1. Ti4Ru2NiAl9 (space group P4mm), V(Ti)^0 center (site 4 of 4), 32-atom supercell: HSE06 hybrid DFT density of states within about 0.4 eV of the Fermi level 0.450 states/eV per atom
2. Ti5Cr3N8 (space group P4mm), C(N) center (site 7 of 8), 12.5% C substitution: v2-sregTM density of states within about 0.4 eV of the Fermi level 0.454 states/eV per atom, spin polarisation near the Fermi level 10.84 %, net spin moment of the cell 6.123 μB, largest spin moment on one atom 2.250 μB